When the reaction HfCp2Cl2 → Hf(C5H5)2Cl* + Cl* (HfCp2Cl2 = dichlorobis(cyclopentadienyl)hafnium) on bare Mo(110) (1.12 nm² cell, gas at 10 Pa) is calculated with transition-state theory on r2SCAN+rVV10 (remark: this method missed its lab check on sticking probabilities; an upper limit; no saddle was found; with estimated vibrations), the log10 of the reaction probability per impingement at T = 250 °C is 0.0.